[HSE06 ΔSCF on r2SCAN geometries] non-crystalline InGaZnO4 formed by cooling at 3 kelvin per picosecond, O atom (neighbours Ga at 1.85 Å (which has 4 O), Zn at 1.90 Å (3 O), In at 2.15 Å (5 O); 2.75 Å from the defect) at an O vacancy holding one H (charge +1; as H on metal; the missing O was bonded to 1 In, 1 Ga and 1 Zn; nearest metals Ga at 1.9 Å, Zn at 1.9 Å, In at 2.2 Å, Ga at 3.5 Å and Ga at 3.5 Å) (remark: not checked against measurements; a learned potential made the glass; without the cell's charged background, about 0.2 eV higher per unit of positive charge): core-level O 1s binding-energy shift (relative to its element's mean in the defect-free film) = 0.41 eV
[transition-state theory on PBEsol with r2SCAN+rVV10's prefactor] a single In adatom at a B step (with a triangular microfacet) of Zn(0001) (remark: the same calculation in r2SCAN+rVV10 missed its lab check on barriers; the prefactor is assumed, and may be tenfold off): rate per path of descending the step by exchange (25 °C) = 5e+08 s⁻¹, rate per path of descending the step by exchange (100 °C) = 2.2e+09 s⁻¹, rate per path of descending the step by exchange (250 °C) = 1.3e+10 s⁻¹, rate per path of descending the step by exchange (400 °C) = 3.3e+10 s⁻¹